Calculated properties

With PBE, we obtain for monoclinic ordered Ge$_{1.5}$Si$_{1.5}$N$_{4}$ (Pm) ((100) biaxial strain, ε$_{∥}$ = +1.5%, ε$_{⊥}$ = 0) a strain energy of 7.537 meV/atom and a mean in-plane stress σ$_{∥}$ (positive = tensile) of 6.872 GPa.